Crystal	Space group	Functional	Result
Co2AgCu2	C2/m	MACE-MPA-0 (machine-learned potential)	bulk modulus 128 GPa
MgScZr6Si8	C2	WC	E_f -0.9 eV/atom